formula; method; remark; result
W-B-Si amorphous alloy (17 at.% B and 13 at.% Si, balance W); r2SCAN meta-GGA; a learned potential made the glass; specific electrical resistance at room temperature (Kubo-Greenwood) 165 μΩ cm
a-(In0.95Al0.05)2O3; r2SCAN+rVV10; a learned potential made the glass; "average Born effective charge of Al 2.84 e; average Born effective charge of In 3.25 e; average Born effective charge of O -2.15 e"